Simulation summary

[rev-vdW-DF2] Br(ads) on HfN(100), Hf/N-terminated (remark: the program warned about an electronic state): shortest Br–Hf bond length between adsorbate and surface = 2.63 Å